Relaxed structures from a DFT study of CH2CH2I adsorbed on Rh(111) precovered with 9.9 CO per nm²

They can include metastable forms and reference structures, such as a clean host or a free molecule. Learned potentials proposed many of the starting structures, and made any amorphous part.

A slab (C12H4IO10Rh64), relaxed in rev-vdW-DF2 with the first 32 atoms held:
91
Lattice="10.7803 0 0 -5.3901 9.336 0 0 0 25" pbc="T T F"
Rh 0 1.556 6
Rh 2.695 1.556 6
Rh 5.39 1.556 6
Rh 8.085 1.556 6
Rh -1.347 3.89 6
Rh 1.347 3.89 6
Rh 4.043 3.89 6
Rh 6.738 3.89 6
Rh -2.695 6.224 6
Rh 0 6.224 6
Rh 2.695 6.224 6
Rh 5.39 6.224 6
Rh -4.043 8.558 6
Rh -1.348 8.558 6
Rh 1.348 8.558 6
Rh 4.043 8.558 6
Rh 1.347 0.778 8.2
Rh 4.043 0.778 8.2
Rh 6.738 0.778 8.2
Rh 9.433 0.778 8.2
Rh 0 3.112 8.2
Rh 2.695 3.112 8.2
Rh 5.39 3.112 8.2
Rh 8.085 3.112 8.2
Rh -1.347 5.446 8.2
Rh 1.347 5.446 8.2
Rh 4.043 5.446 8.2
Rh 6.738 5.446 8.2
Rh -2.695 7.78 8.2
Rh 0 7.78 8.2
Rh 2.695 7.78 8.2
Rh 5.39 7.78 8.2
Rh 8.074 0.017 10.346
Rh 0.001 0.003 10.371
Rh 2.687 0.008 10.355
Rh 5.381 0.002 10.369
Rh -1.343 2.33 10.377
Rh 1.341 2.333 10.37
Rh 4.043 2.331 10.368
Rh 6.728 2.331 10.379
Rh -2.699 4.684 10.409
Rh -0.027 4.664 10.383
Rh 2.692 4.675 10.369
Rh 5.399 4.663 10.384
Rh -4.028 6.997 10.386
Rh -1.365 7.001 10.384
Rh 1.349 6.998 10.366
Rh 4.038 7 10.369
Rh 8.083 1.531 12.571
Rh -0.003 1.562 12.649
Rh 2.697 1.566 12.629
Rh 1.362 3.89 12.625
Rh 4.028 3.886 12.628
Rh 6.727 3.906 12.646
Rh 5.398 6.247 12.636
Rh -0.005 6.251 12.627
Rh -4.041 8.544 12.623
Rh -1.353 8.548 12.621
Rh 1.339 8.554 12.616
Rh 4.047 8.557 12.617
Rh 5.391 1.562 12.655
Rh -1.337 3.91 12.663
Rh -2.696 6.21 12.716
Rh 2.693 6.229 12.654
C 0.134 4.763 14.038
C 5.23 4.777 14.046
C -2.702 9.321 14.043
C 2.691 9.319 14.018
C 2.682 3.139 14.085
C 0.076 7.84 14.069
C 5.284 7.832 14.069
C 0.089 1.535 14.494
C 5.282 1.542 14.498
C 2.682 6.276 14.509
I 8.076 3.191 14.882
C -2.708 6.335 14.899
H -3.61 6.923 15.047
H -1.815 6.938 15.046
O 8.082 0.026 15.203
O 0.156 4.757 15.224
O 5.224 4.756 15.231
O -2.701 9.328 15.225
O 2.681 3.133 15.263
O 0.069 7.85 15.251
O 5.292 7.847 15.251
O 0.153 1.516 15.641
O 5.214 1.527 15.645
O 2.679 6.307 15.655
C -2.698 5.225 15.865
H -1.778 5.121 16.449
H 7.171 5.119 16.462

A slab (C12H4IO10Rh64), relaxed in rev-vdW-DF2 with the first 32 atoms held:
91
Lattice="10.7803 0 0 -5.3901 9.336 0 0 0 25" pbc="T T F"
Rh 0 1.556 6
Rh 2.695 1.556 6
Rh 5.39 1.556 6
Rh 8.085 1.556 6
Rh -1.347 3.89 6
Rh 1.347 3.89 6
Rh 4.043 3.89 6
Rh 6.738 3.89 6
Rh -2.695 6.224 6
Rh 0 6.224 6
Rh 2.695 6.224 6
Rh 5.39 6.224 6
Rh -4.043 8.558 6
Rh -1.348 8.558 6
Rh 1.348 8.558 6
Rh 4.043 8.558 6
Rh 1.347 0.778 8.2
Rh 4.043 0.778 8.2
Rh 6.738 0.778 8.2
Rh 9.433 0.778 8.2
Rh 0 3.112 8.2
Rh 2.695 3.112 8.2
Rh 5.39 3.112 8.2
Rh 8.085 3.112 8.2
Rh -1.347 5.446 8.2
Rh 1.347 5.446 8.2
Rh 4.043 5.446 8.2
Rh 6.738 5.446 8.2
Rh -2.695 7.78 8.2
Rh 0 7.78 8.2
Rh 2.695 7.78 8.2
Rh 5.39 7.78 8.2
Rh 4.033 2.338 10.349
Rh 9.421 2.34 10.35
Rh 6.729 7.007 10.348
Rh 8.083 0.003 10.386
Rh 10.778 0.002 10.374
Rh 1.345 2.334 10.374
Rh 6.732 2.34 10.376
Rh -0.004 4.668 10.386
Rh 2.686 4.666 10.367
Rh 5.399 4.662 10.365
Rh 8.077 4.669 10.376
Rh -1.344 7.008 10.406
Rh 1.341 7.005 10.366
Rh 4.039 7.01 10.367
Rh -2.677 9.325 10.383
Rh -0.004 9.33 10.406
Rh 2.698 1.541 12.624
Rh 5.383 1.546 12.642
Rh 0.002 1.554 12.627
Rh 8.082 1.551 12.634
Rh -1.346 3.894 12.632
Rh 4.042 3.897 12.607
Rh -2.691 6.234 12.641
Rh -0.008 6.23 12.632
Rh 2.724 6.207 12.575
Rh 5.383 6.22 12.607
Rh -4.029 8.562 12.624
Rh 1.338 8.56 12.63
Rh 1.343 3.899 12.668
Rh 6.731 3.893 12.668
Rh -1.33 8.547 12.732
Rh 4.032 8.556 12.668
C 4.03 2.413 14.038
C 4.051 5.44 14.041
C 6.661 6.972 14.037
C 1.346 0.778 14.071
C 6.726 1.039 14.086
C 9.427 2.336 14.06
C -1.576 5.328 14.084
C 1.31 3.804 14.51
C 6.667 3.931 14.52
C 4.098 8.632 14.51
I 1.267 7.049 14.87
C -1.456 8.618 14.914
H 3.865 0.355 15.064
H -2.418 8.136 15.062
O 1.342 0.78 15.25
O 9.43 2.336 15.24
O 4.018 2.435 15.222
O 4.017 5.46 15.224
O 6.636 6.971 15.222
O 6.742 0.998 15.267
O -1.534 5.334 15.265
O 1.292 3.735 15.657
O 6.628 3.954 15.665
O 4.149 8.682 15.657
C -0.488 8.062 15.872
H -0.849 7.214 16.464
H 0.064 8.8 16.462

A slab (C12H4IO10Rh64), relaxed in rev-vdW-DF2 with the first 32 atoms held:
91
Lattice="10.7803 0 0 -5.3901 9.336 0 0 0 25" pbc="T T F"
Rh 0 1.556 6
Rh 2.695 1.556 6
Rh 5.39 1.556 6
Rh 8.085 1.556 6
Rh -1.347 3.89 6
Rh 1.347 3.89 6
Rh 4.043 3.89 6
Rh 6.738 3.89 6
Rh -2.695 6.224 6
Rh 0 6.224 6
Rh 2.695 6.224 6
Rh 5.39 6.224 6
Rh -4.043 8.558 6
Rh -1.348 8.558 6
Rh 1.348 8.558 6
Rh 4.043 8.558 6
Rh 1.347 0.778 8.2
Rh 4.043 0.778 8.2
Rh 6.738 0.778 8.2
Rh 9.433 0.778 8.2
Rh 0 3.112 8.2
Rh 2.695 3.112 8.2
Rh 5.39 3.112 8.2
Rh 8.085 3.112 8.2
Rh -1.347 5.446 8.2
Rh 1.347 5.446 8.2
Rh 4.043 5.446 8.2
Rh 6.738 5.446 8.2
Rh -2.695 7.78 8.2
Rh 0 7.78 8.2
Rh 2.695 7.78 8.2
Rh 5.39 7.78 8.2
Rh 8.083 0 10.34
Rh 0.005 0.008 10.386
Rh 2.677 0.002 10.377
Rh 5.373 0.005 10.371
Rh -1.345 2.337 10.372
Rh 1.335 2.334 10.368
Rh 4.04 2.325 10.368
Rh 6.723 2.336 10.367
Rh -2.7 4.678 10.391
Rh -0.008 4.671 10.359
Rh 2.685 4.673 10.373
Rh 5.376 4.689 10.377
Rh -4.034 7.011 10.409
Rh -1.363 6.996 10.387
Rh 1.342 6.995 10.37
Rh 4.03 7.001 10.359
Rh 4.008 8.576 12.515
Rh 2.681 1.55 12.596
Rh 8.079 1.56 12.615
Rh -1.363 3.89 12.634
Rh 1.347 3.877 12.632
Rh 4.021 3.862 12.639
Rh -2.712 6.224 12.639
Rh -0.016 6.23 12.639
Rh 5.394 6.21 12.588
Rh -1.356 8.542 12.638
Rh 1.33 8.552 12.613
Rh -0.006 1.535 12.661
Rh 5.375 1.545 12.654
Rh 6.744 3.876 12.659
Rh 2.709 6.229 12.657
Rh -4.082 8.519 12.825
C 8.078 0.013 13.998
C 0.032 4.667 14.04
C 2.771 0.081 14.068
C 8.085 3.022 14.08
C 2.683 3.194 14.092
C 5.373 4.458 14.05
C 0.104 7.81 14.082
H 5.083 6.941 14.39
C 5.424 1.532 14.509
C 0.039 1.603 14.504
C 2.73 6.247 14.503
C 5.738 7.83 14.617
H 5.017 8.598 14.927
O 2.893 0.209 15.241
O 5.341 4.582 15.228
O 0.026 4.666 15.228
O 2.795 9.287 15.177
O 8.113 2.985 15.26
O 2.679 3.15 15.268
O 0.133 7.831 15.261
I -2.608 6.172 15.352
O 5.475 1.535 15.654
O 0.075 1.626 15.653
O 2.768 6.257 15.652
C -4.275 7.44 15.846
H -3.839 8.289 16.378
H 5.888 6.826 16.518
